Calculated properties

[r2SCAN + T-matrix and Boltzmann transport] 4H-SiC, tellurium at the carbon position, 4H phase at 300 K, k-type C position, uncharged, defect conc. 1E20/cm3, relaxation-time approx. (remark: this method missed its lab check): phonon frequency at 50% thermal conductivity accumulation = 2.4 THz, phonon MFP at 50% thermal conductivity accumulation = 820 nm